Calculated properties

Task: estimate the r2SCAN result for Rb2NaBiF6 (Fm-3m) (remark: has imaginary modes).
Answer: electronic permittivity 2.24, refractive index 1.50, birefringence 0.000, reflectance below the gap 0.040, electronic polarisability 12.6 Å³ per formula unit and highest polar longitudinal frequency 428 cm-1

Task: estimate the HSE06 result for HgCdS2 (P3m1).
Answer: electronic permittivity 6.27, refractive index 2.50, birefringence 0.026, reflectance below the gap 0.184 and electronic polarisability 15.4 Å³ per formula unit

Task: estimate the HSE06 result for Ba2CdTe3 (Pnma).
Answer: electronic permittivity 6.34, refractive index 2.52, birefringence 0.026, reflectance below the gap 0.186 and electronic polarisability 34.3 Å³ per formula unit

Q: What does r²SCAN and r²SCAN+rVV10 give for BiScTe3 (R3m)?
A: The electronic permittivity is 14.9, the ionic permittivity is 19.4, the refractive index is 3.86, the birefringence is 0.531, the reflectance below the gap is 0.346 and the electronic polarisability is 31.7 Å³ per formula unit.